DFT results

Within r2SCAN+rVV10//rev-vdW-DF2, Si2H6(ads) → 2 SiH3(ads) on Mo(110) with 7.1 preadsorbed F atoms per nm² (surface cell area 1.12 nm²) (remark: the same calculation in rev-vdW-DF2 missed its lab check on clean surfaces' barriers; the layer rearranges into a higher form than its reference, and a lower one may exist; an adsorbed state may be short-lived; further bonds break past the saddle) is found to have an Ea,rev (from separately adsorbed products) of 1.67 eV.